near-interface V_As in a pseudomorphic In$_{0.5}$Ga$_{0.5}$P/GaAs(001) heterostructure, interface 1, 2.1 Å into GaAs, 4×Ga coordination by TASK (remark: one site in one model; the defect moves or rebonds away from this site; not converged with the cell's size; the same calculation in HSE06 missed its lab check) => defect transition level (-1/-3) above E$_{V}$ of GaAs 0.88 eV
arsenic dangling bond with three Ga neighbours plus an added F atom, near the interface of a HfO$_{2}$ on GaAs(110) stack, 1.1 Å into the GaAs from interface 2, lower (110) face of GaAs against HfO$_{2}$ by HISS (remark: one site in one model; one charge is only metastable; a lower structure may be missing; the passivant also bonds to other atoms; the passivant doesn't stay bonded at the defect; the defect moves or rebonds away from this site; a nearby site is lower; a lower state of another sort isn't counted; its depth differs with its charge; the same calculation in HSE06 missed its lab check) => defect transition level (0/-1) above E$_{V}$ of GaAs -1.51 eV
a Ga vacancy near the interface of Al2O3 on Ga-terminated GaAs(001), 9.0 Å into the GaAs from interface 2, the lower cation-terminated (001) face of GaAs against Al2O3, at a site bonded to 4 As by HSE06 (remark: one site in one model; this method missed its lab check) => defect transition level (-2/-3) above E$_{V}$ of GaAs 0.74 eV, depth of the (-2/-3) level below the GaAs conduction band minimum 0.51 eV, -2/-3 trap level above the valence band edge of amorphous Al$_{2}$O$_{3}$ 3.55 eV, trap depth below the conduction band of amorphous Al$_{2}$O$_{3}$, -2/-3 transition 1.89 eV